With PBEsol on HSE06 geometries, we obtain for Sc on Al's site next to Y on Al's site in wurtzite AlN (space group P63mc) (charge -1, spin 1/2, about C1 symmetry, nucleus: N with 4 Al at 1.87 to 1.93 Å, 3.62 Å from the atom with the most spin) (remark: the sign means little, as η is near 1) a quadrupole coupling eQVzz/h of ¹⁴N of 0.14 MHz.